Computed values

amorphous indium zinc oxide with an atomic In:Zn ratio of 5:1, O atom (bonded to 2 In and 2 Zn; 3.61 Å from the defect) at an O vacancy (charge +2; the missing O was bonded to 2 In and 1 Zn; nearest metals Zn at 2.3 Å, In at 2.5 Å, In at 2.9 Å, Zn at 3.2 Å and In at 3.2 Å) by r2SCAN meta-GGA (remark: such values missed their lab check; a learned potential made the glass) => oxygen-17 quadrupolar coupling C_Q 2.05 MHz, EFG asymmetry parameter η 0.25
amorphous Ga2O3, O atom (bonded to 3 Ga; 2.32 Å from the defect) at an O vacancy with one H 2.4 Å away (charge -1; as H on metal; the missing O was bonded to 4 Ga; the metals nearest to the vacant site are Ga at 1.2 Å, Ga at 1.5 Å, Ga at 3.2 Å, Ga at 3.4 Å and Ga at 3.4 Å) by LAK on r²SCAN geometries (remark: such values missed their lab check; a learned potential made the glass; metals trap two of the electrons) => oxygen-17 quadrupolar coupling C_Q 2.19 MHz
a-InGaZnO (In:Ga:Zn = 1:2:1), O atom (bonded to 2 Ga and 1 Zn; 3.97 Å from the defect) at interstitial H (charge -1; as a hydroxyl; nearest metals Ga at 2.4 Å, Ga at 2.5 Å, In at 3.1 Å, Ga at 3.3 Å and Ga at 3.3 Å) by r2SCAN meta-GGA (remark: such values missed their lab check; a learned potential made the glass; metals trap two of the electrons, and in HSE06 such forms are almost never as stable as charge +1; includes a lasting rearrangement of the glass) => oxygen-17 quadrupolar coupling C_Q 5.09 MHz, EFG asymmetry parameter η 0.56
a-InGaZnO (In:Ga:Zn = 3:2:1), O atom (bonded to 2 In and 1 Ga at 1.89 to 2.15 Å), pristine structure from quench run 6 by r2SCAN meta-GGA (remark: such values missed their lab check; a learned potential made the glass) => oxygen-17 quadrupolar coupling C_Q 5.45 MHz, EFG asymmetry parameter η 0.60
amorphous indium gallium oxide with an atomic In:Ga ratio of 1:2, O atom (bonded to 3 In; 3.90 Å from the defect) at interstitial H (charge +1; as a hydroxyl; nearest metals Ga at 2.4 Å, Ga at 2.5 Å, In at 2.6 Å, Ga at 2.9 Å and In at 3.3 Å) by HSE06 on r²SCAN geometries (remark: such values missed their lab check; a learned potential made the glass; includes a lasting rearrangement of the glass) => oxygen-17 quadrupolar coupling C_Q 5.86 MHz
a-InGaZnO (In:Ga:Zn = 1:4:1), O atom (bonded to 3 Ga and 1 Zn; 3.71 Å from the defect) at an O vacancy holding one H (charge -1; as H on metal; the missing O was bonded to 1 In, 1 Ga and 2 Zn; nearest metals Zn at 1.9 Å, Zn at 2.0 Å, Ga at 2.2 Å, In at 2.2 Å and Ga at 3.4 Å) by r2SCAN meta-GGA (remark: such values missed their lab check; a learned potential made the glass; metals trap two of the electrons, and in HSE06 such forms are almost never as stable as charge +1; includes a lasting rearrangement of the glass) => oxygen-17 quadrupolar coupling C_Q 4.37 MHz, EFG asymmetry parameter η 0.30
low-density a-InGaZnO4 (ρ = 5.53 g/cm³), O atom (bonded to 3 In and 1 Ga; to 4 In without the defect; 3.84 Å from the defect) at an O vacancy with one H 2.5 Å away (charge -1; as H on metal; the missing O was bonded to 4 In; the metals nearest to the vacant site are In at 1.9 Å, In at 2.0 Å, In at 2.5 Å, In at 2.7 Å and Ga at 3.6 Å) by LAK on r²SCAN geometries (remark: such values missed their lab check; a learned potential made the glass; metals trap two of the electrons, and in HSE06 such forms are almost never as stable as charge +1; includes a lasting rearrangement of the glass) => oxygen-17 quadrupolar coupling C_Q 2.15 MHz
a-InGaZnO (In:Ga:Zn = 1:1:2), O atom (bonded to 1 In and 3 Zn; 2.62 Å from the defect) at an O vacancy with one H 2.1 Å away (charge -1; as H on metal; the missing O was bonded to 2 Ga and 1 Zn; the metals nearest to the vacant site are Ga at 1.4 Å, Ga at 1.4 Å, Zn at 2.1 Å, In at 3.1 Å and Zn at 3.1 Å) by r2SCAN meta-GGA (remark: such values missed their lab check; a learned potential made the glass; metals trap two of the electrons, and in HSE06 such forms are almost never as stable as charge +1) => oxygen-17 quadrupolar coupling C_Q 2.04 MHz, EFG asymmetry parameter η 0.23
amorphous Ga-Zn oxide (Ga:Zn = 1:5), O atom (bonded to 4 Zn; 3.79 Å from the defect) at interstitial H (charge -1; as a hydroxyl; nearest metals Zn at 2.2 Å, Zn at 2.4 Å, Zn at 2.4 Å, Zn at 2.4 Å and Zn at 2.8 Å) by r2SCAN meta-GGA (remark: such values missed their lab check; a learned potential made the glass; it may ionize in a larger cell; metals trap two of the electrons, and in HSE06 such forms are almost never as stable as charge +1; includes a lasting rearrangement of the glass) => oxygen-17 quadrupolar coupling C_Q -1.65 MHz, EFG asymmetry parameter η 0.42
amorphous indium gallium oxide with an atomic In:Ga ratio of 1:5, O atom (bonded to 3 Ga at 1.83 to 2.00 Å), pristine structure from quench run 7 by HSE06 on r²SCAN geometries (remark: such values missed their lab check; a learned potential made the glass) => oxygen-17 quadrupolar coupling C_Q 4.91 MHz
amorphous In-Ga-Zn oxide (In:Ga:Zn = 2:3:1), O atom (bonded to 1 In and 2 Ga; to 2 In and 2 Ga without the defect; 3.76 Å from the defect) at an O vacancy (charge +2; the missing O was bonded to 1 In and 2 Ga; nearest metals In at 2.0 Å, Ga at 2.3 Å, Ga at 2.5 Å, Ga at 3.5 Å and Ga at 3.7 Å) by r2SCAN meta-GGA (remark: such values missed their lab check; a learned potential made the glass; includes a lasting rearrangement of the glass) => oxygen-17 quadrupolar coupling C_Q 4.28 MHz, EFG asymmetry parameter η 0.49
amorphous indium zinc oxide with an atomic In:Zn ratio of 1:3, O atom (bonded to 2 In and 2 Zn at 1.96 to 2.30 Å), pristine structure from quench run 5 by HSE06 on r²SCAN geometries (remark: such values missed their lab check; a learned potential made the glass) => oxygen-17 quadrupolar coupling C_Q -1.97 MHz